* a-In–Ga–Zn–O with cation ratio In:Ga:Zn = 1:3:2, Ga atom (with a share of the trapped electrons; neighbours O at 1.86, 1.87 and 1.92 Å; nearest metal Zn at 2.62 Å; 1.54 Å from the defect) at an O vacancy (charge 0; the missing O was bonded to 2 Ga and 1 Zn; nearest metals Ga at 1.5 Å, Ga at 1.5 Å, Zn at 2.0 Å, Ga at 2.9 Å and Zn at 3.5 Å): DFT (r2SCAN) (remark: a learned potential made the glass) change in atomic-sphere s occupancy Δn_s (same atom, with the defect minus without) 0.06
* amorphous indium gallium oxide with an atomic In:Ga ratio of 1:5, Ga atom (with a share of the trapped electrons; neighbours O at 1.86, 1.93 and 1.98 Å; nearest metal Ga at 2.44 Å; 1.39 Å from the defect) at an O vacancy with one H 3.0 Å away (charge -1; as H on metal; the missing O was bonded to 3 Ga; the metals nearest to the vacant site are Ga at 1.4 Å, Ga at 1.7 Å, Ga at 2.2 Å, Ga at 3.5 Å and Ga at 3.5 Å): DFT (r2SCAN) (remark: a learned potential made the glass; metals trap two of the electrons, and in HSE06 such forms are almost never as stable as charge +1; includes a lasting rearrangement of the glass) change in atomic-sphere s occupancy Δn_s (same atom, with the defect minus without) 0.14
* amorphous indium zinc oxide with an atomic In:Zn ratio of 1:2, In atom (with a share of the trapped electrons; neighbours O at 2.11, 2.21, 2.29 and 2.35 Å; nearest metal Zn at 2.64 Å; 1.54 Å from the defect) at an O vacancy (charge 0; the missing O was bonded to 2 In and 2 Zn; nearest metals In at 1.5 Å, Zn at 1.9 Å, Zn at 2.4 Å, In at 2.5 Å and Zn at 2.9 Å): DFT (r2SCAN) (remark: a learned potential made the glass; includes a lasting rearrangement of the glass) change in atomic-sphere s occupancy Δn_s (same atom, with the defect minus without) 0.17
* amorphous gallium zinc oxide with an atomic Ga:Zn ratio of 1:5, Zn atom (with a share of the trapped electrons; neighbours O at 1.97, 2.12 and 2.18 Å; nearest metal Zn at 2.46 Å; 1.78 Å from the defect) at an O vacancy holding one H (charge -1; as H on metal; the missing O was bonded to 4 Zn; nearest metals Zn at 1.6 Å, Zn at 1.8 Å, Zn at 2.1 Å, Zn at 2.3 Å and Zn at 3.1 Å): DFT (r2SCAN) (remark: a learned potential made the glass; it may ionize in a larger cell; metals trap two of the electrons, and in HSE06 such forms are almost never as stable as charge +1) change in atomic-sphere s occupancy Δn_s (same atom, with the defect minus without) 0.11
* a-In–Ga–Zn–O with cation ratio In:Ga:Zn = 4:1:1, In atom (with a share of the trapped electrons; neighbours O at 2.11, 2.12, 2.17 and 2.17 Å; nearest metal In at 2.94 Å; 1.87 Å from the defect) at an O vacancy (charge 0; the missing O was bonded to 2 In and 1 Ga; nearest metals In at 1.3 Å, In at 1.9 Å, Ga at 2.6 Å, Zn at 3.1 Å and In at 3.9 Å): DFT (r2SCAN) (remark: a learned potential made the glass) change in atomic-sphere s occupancy Δn_s (same atom, with the defect minus without) 0.05
* a-In–Ga–Zn–O with cation ratio In:Ga:Zn = 2:1:2, In atom (with a share of the trapped electrons; neighbours O at 2.22, 2.26, 2.32 and 2.35 Å; nearest metal Zn at 2.97 Å; 1.72 Å from the defect) at an O vacancy (charge 0; the missing O was bonded to 3 In and 1 Zn; nearest metals In at 1.7 Å, Zn at 1.8 Å, In at 2.1 Å, In at 2.6 Å and Zn at 3.5 Å): DFT (r2SCAN) (remark: a learned potential made the glass) change in atomic-sphere s occupancy Δn_s (same atom, with the defect minus without) 0.15
* Ga₂O₃ (amorphous), Ga atom (with a share of the trapped electrons; neighbours O at 1.89, 1.91 and 2.00 Å; nearest metal Ga at 2.54 Å; 1.4 Å from the defect) at an O vacancy (charge 0; the missing O was bonded to 3 Ga; nearest metals Ga at 1.4 Å, Ga at 1.7 Å, Ga at 2.3 Å, Ga at 3.0 Å and Ga at 3.6 Å): DFT (r2SCAN) (remark: a learned potential made the glass) change in atomic-sphere s occupancy Δn_s (same atom, with the defect minus without) 0.11
* a-In–Ga–Zn–O with cation ratio In:Ga:Zn = 2:1:3, Ga atom (with a share of the trapped electrons; neighbours O at 1.87, 1.90 and 1.93 Å; nearest metal Zn at 2.69 Å; 1.65 Å from the defect) at an O vacancy (charge 0; the missing O was bonded to 1 In, 1 Ga and 1 Zn; nearest metals Ga at 1.7 Å, Zn at 1.7 Å, In at 2.2 Å, In at 3.0 Å and Zn at 3.3 Å): DFT (r2SCAN) (remark: a learned potential made the glass) change in atomic-sphere s occupancy Δn_s (same atom, with the defect minus without) 0.09